Calculated properties

[r2SCAN] hexagonal GaN (P6_3mc), O_N at an (a+c)-type threading mixed dislocation, Burgers vector 1/3⟨11-23⟩, line along [0001], glide plane (1-100), lowest core structure found, one defect per 10.4 Å of line: shortest bond length of O at the dislocation core in the +1 charge state = 1.85 angstrom, q_Löwdin(O) at the dislocation core, defect charge q = +1 = -0.71 e, distance from the dislocation core center to the most stable site, q = +1 = 4.5 angstrom, Voronoi excess volume, before segregation, of its most favourable core site at charge +1 = 3.2 %
[PBEsol] W (Im-3m), interstitial O at the 1/2⟨111⟩ edge dislocation, Burgers vector 1/2⟨111⟩, line along ⟨112⟩, glide plane (110), one defect per 7.7 Å of line: O nearest-neighbour distance at the dislocation core = 2.05 angstrom, Löwdin atomic charge of O at the dislocation core = -0.57 e, separation between the most favourable binding site and the centre of the dislocation core = 1.9 angstrom, excess Voronoi volume of the lowest-energy site, evaluated in the undecorated dislocation core = 9.0 %
[r2SCAN] cubic GaAs (F-43m), oxygen on the arsenic sublattice at the Ga-core 90° Shockley partial dislocation, Burgers vector 1/6⟨112⟩, line along ⟨110⟩, glide plane (111), core structure: glide set, with the double-period reconstruction, one defect per 16.0 Å of line: nearest-neighbor distance of O in bulk, q = +1 = 2.01 angstrom, Löwdin charge of O in the bulk, charge state +1 = -0.67 e
[r2SCAN] SiC (P63mc), O on C's site at the Si core of the basal 30° Shockley partial, 4H polytype, Burgers vector 1/3⟨1-100⟩, line along ⟨11-20⟩, glide plane (0001), core structure: glide set, with its core atoms paired along the line, one defect per 12.3 Å of line: shortest bond length of O at the dislocation core in the +1 charge state = 1.81 angstrom, q_Löwdin(O) at the dislocation core, defect charge q = +1 = -0.72 e, Hirshfeld magnetic moment of O at the dislocation core in charge state +1 = 0.07 μ_B, distance from the dislocation core center to the most stable site, q = +1 = 3.1 angstrom, Voronoi excess volume, before segregation, of its most favourable core site at charge +1 = 7.5 %
[PBEsol] cubic Cu (Fm-3m), O_i at the 1/2⟨110⟩ 60° dislocation, Burgers vector 1/2⟨110⟩, line along ⟨110⟩, glide plane (111), one defect per 7.6 Å of line: O nearest-neighbour distance at the dislocation core = 1.95 angstrom, Löwdin atomic charge of O at the dislocation core = -1.06 e, separation between the most favourable binding site and the centre of the dislocation core = 3.2 angstrom, excess Voronoi volume of the lowest-energy site, evaluated in the undecorated dislocation core = 4.4 %
[r2SCAN] cubic Ge (Fd-3m), O interstitial at the 90° Shockley partial dislocation, Burgers vector 1/6⟨112⟩, line along ⟨110⟩, glide plane (111), core structure: glide set, with the double-period reconstruction, one defect per 16.1 Å of line: nearest-neighbor distance of O in bulk, q = 0 = 1.77 angstrom, Löwdin charge of O in the bulk, charge state 0 = -0.75 e, relaxation volume Ω_rel in the bulk for charge state 0 = 13.6 Å^3
[r2SCAN] cubic Si (Fd-3m), perfect 60° dislocation with an interstitial O at its core,, Burgers vector 1/2⟨110⟩, line along ⟨110⟩, glide plane (111), core structure: glide set, with a 5/7 ring and its core atoms paired along the line, one defect per 15.4 Å of line: shortest bond length of O at the dislocation core in the 0 charge state = 1.65 angstrom, q_Löwdin(O) at the dislocation core, defect charge q = 0 = -0.79 e, distance from the dislocation core center to the most stable site, q = 0 = 3.1 angstrom, Voronoi excess volume, before segregation, of its most favourable core site at charge 0 = 7.3 %
[PBEsol] cubic Mo (Im-3m), interstitial oxygen at an edge dislocation with Burgers vector along ⟨100⟩, Burgers vector ⟨100⟩, line along ⟨011⟩, glide plane (011), one defect per 8.9 Å of line: O nearest-neighbour distance at the dislocation core = 2.02 angstrom, Löwdin atomic charge of O at the dislocation core = -0.54 e, separation between the most favourable binding site and the centre of the dislocation core = 1.8 angstrom, excess Voronoi volume of the lowest-energy site, evaluated in the undecorated dislocation core = 13.5 %